formula, symmetry, system, theory, remark, result, observed
PtMnSe₄, #10, -, r²SCAN+rVV10, not the ground state, lowest optical phonon frequency at Γ (imaginary shown as negative) 87.76 cm^-1, -
Cu₃AsS₄, #215, biaxially strained by +3% in the (111) plane, r²SCAN, -, "near-Fermi-level density of states (DOS, window half-width ≈ 0.2 eV) 0.363 states/eV per atom; E_strained − E_unstrained 14.11 meV atom⁻¹; average in-plane stress (σxx + σyy)/2 (tensile > 0) 3.811 GPa", -
CuInSiSe4, I-4, on the lattice of CuGaSiSe4, HSE06, -, calculated band-gap energy 2.31 eV, -
Ta₂ZnAl, #38, -, rev-vdW-DF2, -, calculated band-gap energy 0.00 eV, -
ordered FrLiHgTe₁.₅Se₀.₅, #5, -, r²SCAN, -, volumetric mass density 6.479 g cm⁻³; average nearest-neighbour interatomic distance 2.995 Å; a-axis lattice constant 6.549 Å; b 15.80 Å; lattice parameter c 6.551 Å; lattice parameter β (conventional cell) 90.27 deg, -
ordered Mg₀.₂₅Cd₀.₇₅Te, #215, -, HSE06, -, a-axis lattice constant 6.538 Å; volumetric mass density 5.181 g cm⁻³; average nearest-neighbour interatomic distance 2.816 Å; mean bond length at the Cd site for 4-fold coordination 2.841 Å, -
NiAs-type magnesium selenide, -, biaxially strained by +1.5% in the (0001) plane, PBEsol, -, atomic volume 20.8 Å³/atom, -
BeZn3S4, I-42m, -, M06, -, calculated band-gap energy 4.57 eV, -
TiHfNbIr, #216, -, HSE06, doubtful: it includes the strain energy of another functional's geometry, formation energy per atom -0.48 eV atom⁻¹, -
LiHF, #12, -, PET-MAD-S 1.6 (machine-learned potential), -, atomic volume 8.9 Å³/atom, -
MnGa, #198, -, r²SCAN, -, "near-Fermi-level density of states (DOS, window half-width ≈ 0.2 eV) 0.554 states/eV per atom; spin polarization near the Fermi level -69.21 %; largest local spin magnetic moment μ_spin 3.396 μ_B", -
RuNiCuGa, #216, -, LAK, -, formation energy per atom -0.09 eV atom⁻¹, -
fcc Ir, Fm-3m, -, LDA, -, calculated band-gap energy 0.00 eV, "band gap 0 eV (fcc, a metal, no gap)"
Ti₃Mn₂Fe, #123, biaxially strained by +1.5% in the (001) plane, PBEsol, -, total magnetic moment per atom 0.20 Bohr magnetons per atom, -
ordered Ga₀.₂₅Al₀.₇₅As, #115, -, r²SCAN, -, atomic volume 22.9 Å³/atom, -
ScInN2, C2/m, -, LDA, -, electron band mass 0.44 m0, -
Rb₂LiBi, #63, biaxially strained by +1% in the (001) plane, vdW-DF-C09, -, lowest optical phonon frequency at Γ (imaginary shown as negative) 41.09 cm^-1, -
CaCdZnS₃, #8, -, r²SCAN, -, atomic volume 24.9 Å³/atom, -
Fe2CoPd3, P2/m, -, EAM (force field), without LO-TO splitting, highest optical phonon frequency at Γ 250 cm^-1, -
In4Al4PAs7, R3m, -, r²SCAN, -, formation energy per atom -0.49 eV atom⁻¹, -
Sn₃Pb₅O₁₂, #1, biaxially strained by -0.5% in the (001) plane, MACE-MPA-0 (machine-learned potential), -, atomic volume 15.5 Å³/atom, -
Pt₃Al, #221, biaxially strained by +0.8% in the (110) plane, HISS+SOC, -, atomic volume 14.5 Å³/atom, -
ilmenite-type zinc metasilicate, -, -, evGW@r²SCAN, -, calculated minimum direct energy gap 7.590 eV, -
MgRhZn, I4mm, -, rSCAN, -, "near-Fermi-level density of states (DOS, window half-width ≈ 0.2 eV) 0.252 states/eV per atom; Fermi-surface average of vF 7.803 10⁵ m/s", -